Relaxed structures from a DFT study of C on Si's site next to interstitial C in SiC (P63mc)

They can include metastable forms and reference structures, such as a clean host or a free molecule. Learned potentials proposed many of the starting structures, and made any amorphous part.

A periodic cell (C202Si199), relaxed in r2SCAN:
401
Lattice="15.3893 0 0 -7.6947 13.3275 0 0 0 20.1545" pbc="T T T"
Si 0 -0.001 0
Si 6.155 -0.001 0
Si 9.234 0 0.001
Si 12.311 0 0.001
Si 10.772 2.664 -0.002
Si -3.078 5.329 0
Si 9.233 5.329 0
Si -1.539 7.995 0.003
Si 1.539 7.997 -0.002
Si 4.617 7.997 -0.002
Si 7.694 7.995 0.003
Si 10.772 7.993 0.006
Si -3.078 10.659 0.004
Si -0.001 10.661 0.003
Si 3.078 10.662 0.002
Si 6.156 10.661 0.003
Si 9.234 10.659 0.004
Si -4.617 13.326 -0.001
C 0.001 0.004 1.889
C 3.078 0.003 1.888
C 6.155 0.004 1.889
C 9.233 0.004 1.89
C 12.311 0.004 1.89
C -1.539 2.671 1.886
C 1.539 2.672 1.882
C 4.616 2.672 1.882
C 7.694 2.671 1.886
C 10.772 2.669 1.888
C -3.078 5.335 1.89
C -0.002 5.338 1.883
C 3.078 5.34 1.878
C 6.157 5.338 1.883
C 9.233 5.335 1.89
C -4.617 8 1.896
C -1.54 8.002 1.894
C 1.538 8.003 1.888
C 4.617 8.003 1.888
C 7.696 8.002 1.894
C -6.155 10.665 1.894
C -3.08 10.665 1.894
C -0.003 10.666 1.893
C 3.078 10.667 1.892
C 6.158 10.666 1.893
Si 0 1.783 2.513
Si 3.078 1.782 2.511
Si 6.155 1.783 2.513
Si 9.233 1.782 2.518
Si 12.312 1.782 2.518
Si -1.538 4.448 2.517
Si 7.694 4.448 2.517
Si 10.772 4.447 2.519
Si 1.539 4.453 2.507
Si 4.616 4.453 2.507
Si -3.078 7.112 2.524
Si -0.001 7.115 2.518
Si 3.078 7.117 2.514
Si 6.156 7.115 2.518
Si 9.233 7.112 2.524
Si -4.617 9.778 2.528
Si -1.543 9.78 2.528
Si 1.538 9.781 2.522
Si 4.618 9.781 2.522
Si 7.698 9.78 2.528
Si -6.156 12.442 2.52
Si -3.078 12.442 2.52
Si -0.001 12.444 2.52
Si 3.078 12.445 2.522
Si 6.156 12.444 2.52
C 0.001 1.788 4.407
C 3.078 1.788 4.405
C 6.154 1.788 4.407
C 9.232 1.786 4.414
C 12.312 1.786 4.414
C -1.538 4.453 4.412
C 1.54 4.465 4.397
C 4.616 4.465 4.397
C 7.693 4.453 4.412
C 10.772 4.45 4.415
C -3.079 7.116 4.419
C -0.002 7.123 4.413
C 3.078 7.128 4.409
C 6.157 7.123 4.413
C 9.234 7.116 4.419
C -4.617 9.782 4.427
C -1.547 9.787 4.428
C 1.536 9.788 4.418
C 4.619 9.788 4.418
C 7.702 9.787 4.428
C -6.155 12.446 4.415
C -3.079 12.446 4.415
C -0.001 12.45 4.415
C 6.156 12.45 4.415
C 3.078 12.451 4.419
Si 0.001 0.011 5.032
Si 3.078 0.006 5.03
Si 6.154 0.011 5.032
Si 9.231 0.011 5.041
Si 12.313 0.011 5.041
Si -1.538 2.676 5.033
Si 1.54 2.691 5.012
Si 4.615 2.691 5.012
Si 7.693 2.676 5.033
Si 10.772 2.674 5.037
Si -3.078 5.338 5.039
Si 0 5.347 5.031
Si 6.155 5.347 5.031
Si 9.233 5.338 5.039
Si 3.078 5.353 5.025
Si -4.617 8.003 5.046
Si -1.542 8.008 5.043
Si 1.537 8.012 5.037
Si 4.618 8.012 5.037
Si 7.697 8.008 5.043
Si -0.005 10.675 5.044
Si 3.078 10.675 5.041
Si 6.16 10.675 5.044
Si -6.146 10.676 5.061
Si -3.088 10.676 5.061
C 0.007 0.016 6.921
C 3.078 0.023 6.918
C 6.148 0.016 6.921
C 9.228 0.014 6.932
C 12.317 0.014 6.932
C -1.536 2.678 6.922
C 1.54 2.71 6.887
C 4.615 2.71 6.887
C 7.691 2.678 6.922
C 10.772 2.674 6.926
C -3.078 5.338 6.928
C 9.233 5.338 6.928
C -0.001 5.353 6.919
C 3.078 5.364 6.912
C 6.156 5.353 6.919
C -4.617 8.003 6.937
C -1.543 8.011 6.931
C 1.536 8.018 6.926
C 4.619 8.018 6.926
C 7.698 8.011 6.931
C -0.009 10.68 6.934
C 3.078 10.679 6.931
C 6.164 10.68 6.934
C -6.136 10.683 6.966
C -3.098 10.683 6.966
Si 1.545 0.94 7.494
Si 4.61 0.94 7.494
Si -0.001 3.578 7.543
Si 3.078 3.593 7.533
Si 6.156 3.578 7.543
Si 7.681 0.902 7.557
Si 10.772 0.898 7.559
Si 13.864 0.902 7.557
Si 9.232 3.56 7.557
Si 12.313 3.56 7.557
Si -1.541 6.232 7.557
Si 1.537 6.243 7.552
Si 4.619 6.243 7.552
Si 7.696 6.232 7.557
Si 10.772 6.223 7.561
Si -3.082 8.894 7.572
Si -0.005 8.901 7.561
Si 3.078 8.903 7.558
Si 6.16 8.901 7.561
Si 9.237 8.894 7.572
Si -4.617 11.602 7.644
Si -1.552 11.565 7.57
Si 1.534 11.564 7.561
Si 4.621 11.564 7.561
Si 7.708 11.565 7.57
C 1.657 1.007 9.367
C 4.498 1.007 9.367
C -0.005 3.584 9.438
C 3.078 3.62 9.431
C 6.16 3.584 9.438
C 1.534 6.246 9.448
C 4.621 6.246 9.448
C 7.634 0.891 9.454
C 10.772 0.888 9.455
C 13.91 0.891 9.454
C 9.229 3.547 9.452
C 12.316 3.547 9.452
C -1.54 6.221 9.453
C 7.695 6.221 9.453
C 10.772 6.206 9.457
C -3.077 8.861 9.466
C -0.008 8.899 9.457
C 3.078 8.901 9.454
C 6.163 8.899 9.457
C 9.232 8.861 9.466
C -1.569 11.557 9.466
C 1.53 11.56 9.456
C 4.625 11.56 9.456
C 7.724 11.557 9.466
C -4.617 11.512 9.639
C 3.078 0.621 9.763
Si 0.105 0.011 10.073
Si 6.05 0.011 10.073
Si 9.208 0.007 10.075
Si 12.336 0.007 10.075
Si -1.523 2.669 10.072
Si 1.546 2.738 10.052
Si 4.61 2.738 10.052
Si 7.678 2.669 10.072
Si 10.772 2.664 10.076
Si -3.075 5.323 10.077
Si 0 5.346 10.072
Si 6.155 5.346 10.072
Si 9.23 5.323 10.077
Si 3.078 5.371 10.068
Si -1.535 7.987 10.083
Si 1.536 8.015 10.077
Si 4.62 8.015 10.077
Si 7.69 7.987 10.083
Si 10.772 7.977 10.088
Si -3.056 10.61 10.128
Si 9.211 10.61 10.128
Si -0.012 10.676 10.083
Si 3.078 10.676 10.077
Si 6.167 10.676 10.083
C -4.617 12.762 10.519
C 1.548 2.643 11.938
C 4.607 2.643 11.938
C -1.529 2.656 11.961
C 7.685 2.655 11.961
C 10.772 2.658 11.965
C 0.009 5.317 11.963
C 3.078 5.33 11.958
C 6.146 5.317 11.963
C 9.229 5.317 11.967
C 12.315 5.317 11.967
C -1.529 7.972 11.973
C 1.54 7.995 11.967
C 4.615 7.995 11.967
C 7.684 7.972 11.973
C 10.772 7.971 11.976
C -3.056 10.605 12.006
C 9.211 10.605 12.006
C -0.002 10.655 11.972
C 3.078 10.663 11.966
C 6.158 10.655 11.972
C -4.617 13.12 11.997
C -7.663 13.312 11.965
C -1.571 13.312 11.965
C 1.53 13.325 11.963
C 4.625 13.325 11.963
Si 3.078 1.693 12.518
Si 0.011 1.762 12.587
Si 6.144 1.762 12.587
Si 9.228 1.773 12.593
Si 12.316 1.773 12.593
Si -1.532 4.431 12.594
Si 1.55 4.423 12.587
Si 4.605 4.423 12.587
Si 7.687 4.431 12.594
Si 10.772 4.432 12.596
Si -3.073 7.09 12.602
Si 0.009 7.091 12.599
Si 3.078 7.105 12.596
Si 6.146 7.091 12.599
Si 9.228 7.09 12.602
Si -4.617 9.739 12.621
Si -1.522 9.739 12.618
Si 7.678 9.739 12.618
Si 1.54 9.772 12.598
Si 4.615 9.772 12.598
Si -0.01 12.434 12.59
Si 3.078 12.439 12.592
Si 6.165 12.434 12.59
Si -6.184 12.364 12.65
Si -3.05 12.364 12.65
C 3.078 1.727 14.445
C 0.002 1.761 14.485
C 6.153 1.761 14.485
C 9.232 1.77 14.489
C 12.313 1.77 14.489
C -1.536 4.431 14.49
C 1.544 4.422 14.483
C 4.611 4.422 14.483
C 7.691 4.431 14.49
C 10.772 4.434 14.492
C -3.075 7.095 14.498
C 0.006 7.093 14.494
C 3.078 7.098 14.491
C 6.149 7.093 14.494
C 9.231 7.095 14.498
C -4.617 9.755 14.513
C -1.53 9.752 14.509
C 1.541 9.766 14.494
C 4.614 9.766 14.494
C 7.685 9.752 14.509
C -6.169 12.407 14.527
C -3.065 12.407 14.527
C -0.001 12.43 14.49
C 3.078 12.435 14.489
C 6.157 12.43 14.49
Si 1.547 2.639 15.094
Si 4.608 2.639 15.094
Si 7.691 2.655 15.111
Si 10.772 2.657 15.113
Si 13.854 2.655 15.111
Si 0.006 5.315 15.112
Si 3.078 5.317 15.109
Si 6.15 5.315 15.112
Si 9.231 5.319 15.116
Si 12.313 5.319 15.116
Si -1.533 7.978 15.124
Si 1.541 7.988 15.116
Si 4.614 7.988 15.116
Si 7.688 7.978 15.124
Si 10.772 7.978 15.125
Si -3.072 10.635 15.137
Si 9.227 10.635 15.137
Si 0.003 10.653 15.12
Si 3.078 10.657 15.115
Si 6.152 10.653 15.12
Si -4.617 13.298 15.119
Si -1.535 13.315 15.125
Si 1.538 13.321 15.112
Si 4.617 13.321 15.112
Si 7.69 13.315 15.125
C 1.544 2.652 16.99
C 4.611 2.652 16.99
C 7.693 2.657 17.002
C 10.772 2.658 17.003
C 13.852 2.657 17.001
C 0.003 5.321 17.001
C 3.078 5.323 16.999
C 6.153 5.321 17.001
C 9.232 5.322 17.006
C 12.312 5.322 17.006
C -1.537 7.985 17.011
C 1.539 7.991 17.005
C 4.616 7.991 17.005
C 7.693 7.985 17.011
C 10.772 7.984 17.013
C -3.076 10.647 17.02
C 9.232 10.647 17.02
C 0.001 10.657 17.009
C 3.078 10.658 17.006
C 6.154 10.657 17.009
C -4.617 13.315 17.008
C -1.537 13.32 17.012
C 1.538 13.322 17.004
C 4.617 13.322 17.004
C 7.692 13.32 17.012
Si 1.54 0.88 17.634
Si 4.615 0.88 17.634
Si 7.695 0.883 17.637
Si 10.772 0.883 17.634
Si 13.849 0.883 17.637
Si 0.004 3.544 17.627
Si 3.078 3.545 17.626
Si 6.151 3.544 17.627
Si 9.232 3.546 17.634
Si 12.312 3.546 17.634
Si -1.537 6.21 17.636
Si 1.54 6.214 17.631
Si 4.616 6.214 17.631
Si 7.692 6.21 17.636
Si 10.772 6.209 17.639
Si -3.077 8.872 17.645
Si 0 8.879 17.638
Si 3.078 8.881 17.635
Si 6.155 8.879 17.638
Si 9.233 8.872 17.645
Si -4.617 11.539 17.642
Si -1.538 11.543 17.642
Si 1.539 11.546 17.638
Si 4.616 11.546 17.638
Si 7.693 11.543 17.642
C 1.539 0.887 19.529
C 4.616 0.887 19.529
C 7.695 0.887 19.532
C 10.772 0.887 19.53
C 13.849 0.887 19.532
C 0.001 3.552 19.524
C 3.078 3.553 19.523
C 6.154 3.552 19.524
C 9.233 3.552 19.53
C 12.311 3.552 19.53
C -1.539 6.217 19.531
C 1.538 6.22 19.526
C 4.617 6.22 19.526
C 7.694 6.217 19.531
C 10.772 6.216 19.534
C -3.079 8.88 19.538
C -0.001 8.884 19.533
C 3.078 8.886 19.531
C 6.156 8.884 19.533
C 9.234 8.88 19.538
C -4.617 11.547 19.536
C -1.54 11.548 19.536
C 1.538 11.55 19.534
C 4.617 11.55 19.534
C 7.695 11.548 19.536
Si 1.54 2.665 20.148
Si 4.616 2.665 20.148
Si 0 5.33 20.149
Si 3.078 5.332 20.146
Si 6.155 5.33 20.149
Si -1.538 2.665 20.151
Si 7.694 2.665 20.151
